## aqueous cleavage of the Si-N bond of Si(OH)3-NHSiH3 (a cluster model of silicon nitride) by H2O2 (keeping its O-O bond), with 3 extra explicit water molecules and 1 M etchant, via an associative route
PBE0-D3(BJ)/SMD//B3LYP-D4 results
remark: this method missed its lab check; in ωB97M-V/SMD it lies below a neighboring minimum, so is no barrier from that side
ΔG at 25 °C from the separated reactants to the first transition state (Si–O bond formation with hydrogen transfer): 81.1 kJ mol⁻¹
ΔG‡(TS2, H transfer) measured from the separated reactants at 25 °C: 75.7 kJ mol⁻¹

## InGaZnO4 (amorphous), O atom (bonded to 1 In and 2 Ga; 2.45 Å from the defect) at interstitial H (charge -1; as a hydroxyl; nearest metals In at 2.6 Å, Zn at 2.6 Å, Ga at 2.7 Å, Ga at 2.8 Å and In at 3.0 Å)
r²SCAN results
remark: such values missed their lab check; a learned potential made the glass; metals trap two of the electrons, and in HSE06 such forms are almost never as stable as charge +1; includes a lasting rearrangement of the glass
¹⁷O NMR quadrupolar coupling parameter C_Q: 5.95 MHz
η_Q: 0.66

## hafnium oxide (Pca21), Y_Hf, chemical potentials referenced to the elemental phases
rev-vdW-DF2 with HSE06 band edges results
remark: not checked against measurements
midgap formation energy: 0.38 eV
favored charge state for the Fermi level at the gap center: -1 e

## reaction Ti(N(CH3)2)(NH)* → Ti(N(CH3)2)* + NH* on N/Ti-terminated TiN(100)
RPBE//rev-vdW-DF2 results
remark: this method puts whole depositions too far uphill
Δ_rE for separately adsorbed species: 2.23 eV